DFT results

Task: estimate the RPA@PBEsol//r²SCAN+rVV10 result for CF2 on unpassivated, bare Ru(0001) (coverage 0.99 per nm², intact) (remark: not checked against measurements).
Answer: binding energy to the surface (negative if bound) -2.13 eV

Q: What does r²SCAN+rVV10 give for CoCp(CO)2 adsorbed on β-Si3N4(0001) with 6.0 NH2 and 6.0 NH per nm² (coverage 0.67 per nm², intact) (remark: not checked against measurements)?
A: The binding energy to the surface (negative if bound) is -0.57 eV.

Task: estimate the r²SCAN+rVV10 result for (benzene)(1,3-cyclohexadiene)ruthenium adsorbed on amorphous SiO2 with 4.1 F per nm² (coverage 0.69 per nm², intact) (remark: not checked against measurements; one small patch, and a learned potential made the glass; the surface is metastable, as it has a lower form).
Answer: binding energy to the surface (negative if bound) -0.68 eV

Task: estimate the vdW-DF2 result for acetic acid adsorbed on bare NiSi(010), in the setting Pnma, whose b is the shortest axis (coverage 0.89 per nm², intact) (remark: not checked against measurements; the thin slab distorts; the surface is metastable, as it has a lower form; at best metastable, as a reacted form is lower in r2SCAN+rVV10).
Answer: binding energy to the surface (negative if bound) -1.06 eV

Task: estimate the HSE06-D3//r²SCAN+rVV10 result for trisilylamine adsorbed on bare monoclinic ZrO2(-111) (coverage 0.75 per nm², intact) (remark: not checked against measurements; at best metastable, as a reacted form is lower in r2SCAN+rVV10).
Answer: binding energy to the surface (negative if bound) -2.00 eV

Q: What does RPBE-D3//r²SCAN+rVV10 give for AlEt3 adsorbed on Si(100)-(2×1), with one H on each dimer atom (coverage 0.85 per nm², intact) (remark: not checked against measurements; counts from the monomer, though the vapour can be largely dimers)?
A: The binding energy to the surface (negative if bound) is -0.62 eV.

Task: estimate the ωB97M-V//r²SCAN+rVV10 result for ZnEt2 adsorbed on a free monolayer of h-BN (coverage 0.74 per nm², intact) (remark: not checked against measurements).
Answer: binding energy to the surface (negative if bound) -0.55 eV

Task: estimate the r²SCAN+rVV10 result for BuSH adsorbed on TiN(111), with a full layer of O in the places of the next N, and H on one O in three (coverage 1.08 per nm², intact) (remark: not checked against measurements; an idealized termination).
Answer: binding energy to the surface (negative if bound) -0.87 eV

Task: estimate the RPBE-D3//r²SCAN+rVV10 result for PCl3 adsorbed on hydroxylated α-Al2O3(0001), with 15.3 bridging OH per nm² (coverage 0.73 per nm², intact) (remark: not checked against measurements; at best metastable, as a reacted form is lower in r2SCAN+rVV10).
Answer: binding energy to the surface (negative if bound) -0.58 eV

Q: What does RPBE//rev-vdW-DF2 give for MoO2Cl2(ads) on Si-precovered Mo(110) with an Si areal density of 10.7 × 10^14 cm⁻² (1.12 nm² cell) (remark: the same calculation in rev-vdW-DF2 missed its lab check on clean surfaces; an adsorbed state may be short-lived)?
A: The ΔE_ads (negative for stable adsorption) is -0.86 eV.

Task: estimate the rev-vdW-DF2//r²SCAN+rVV10 result for CO2 adsorbed on single-layer WSe2 without a substrate (coverage 0.66 per nm², intact) (remark: not checked against measurements).
Answer: binding energy to the surface (negative if bound) -0.15 eV

Task: estimate the rev-vdW-DF2//r²SCAN+rVV10 result for Ru(EtCp)2 adsorbed on hydroxylated monoclinic HfO2(-111), with 2.3 terminal OH and 2.3 bridging OH per nm² (coverage 0.76 per nm², intact) (remark: not checked against measurements).
Answer: binding energy to the surface (negative if bound) -0.87 eV

Task: estimate the rev-vdW-DF2//r²SCAN+rVV10 result for ZnEt2 adsorbed on hydroxylated wurtzite ZnO(10-10), with 3.0 terminal OH, 3.0 bridging OH and 3.0 H2O per nm² (coverage 0.75 per nm², intact) (remark: not checked against measurements).
Answer: binding energy to the surface (negative if bound) -0.59 eV

Task: estimate the ωB97M-V//r²SCAN+rVV10 result for SiMe4 adsorbed on bare rutile TiO2(110) (coverage 0.87 per nm², intact) (remark: not checked against measurements; depends on the slab's thickness).
Answer: binding energy to the surface (negative if bound) -0.87 eV

Task: estimate the HSE06-D3//r²SCAN+rVV10 result for AsH3 adsorbed on AlN(0001), with NH2 on three in four of the top Al atoms and NH3 on the rest (coverage 1.00 per nm², intact) (remark: not checked against measurements; the slab has an unscreened polarization field).
Answer: binding energy to the surface (negative if bound) -0.29 eV

Q: What does r²SCAN+rVV10 give for BF3 on unpassivated, bare Ni(111) (coverage 1.20 per nm², intact) (remark: this method missed its lab check)?
A: The binding energy to the surface (negative if bound) is -0.31 eV.

Task: estimate the RPBE//rev-vdW-DF2 result for N2H4 adsorbed on Rh(111) precovered with 4.0 NH per nm² (1.01 nm² cell) (remark: the same calculation in rev-vdW-DF2 missed its lab check on clean surfaces).
Answer: ΔE_ads (negative for stable adsorption) -0.41 eV and change in adsorption energy relative to the clean surface (positive = weaker binding) 0.19 eV

Task: estimate the RPA@PBEsol//r²SCAN+rVV10 result for HF on Si0.5Ge0.5(100)-(2×1):H, one H on every dimer atom (coverage 0.82 per nm², intact) (remark: not checked against measurements; one random arrangement of the alloy).
Answer: binding energy to the surface (negative if bound) -0.11 eV

Q: What does r²SCAN+rVV10//rev-vdW-DF2 give for Al(C2H5)2(dmap) adsorbed on Al/Ni-terminated NiAl(110) (dmap: 1-dimethylamino-2-propoxide) (remark: the same calculation in rev-vdW-DF2 missed its lab check)?
A: The ΔE_ads (negative for stable adsorption) is -1.85 eV and the energy of formation from Al(s), CH4(g), H2O(g), NH3(g) and H2(g) is 4.72 eV.

Task: estimate the rev-vdW-DF2//r²SCAN+rVV10 result for iPrOH adsorbed on bare β-Ga2O3(010) (coverage 0.73 per nm², intact) (remark: the surface is metastable, as it has a lower form).
Answer: binding energy to the surface (negative if bound) -1.85 eV